Computed values

## Al2 As5 Ga2 In1 (space group I-4m2, #119), uniaxially strained by -3% along [110]
SevenNet-0 (machine-learned potential) results
volume: 25 Å³ per atom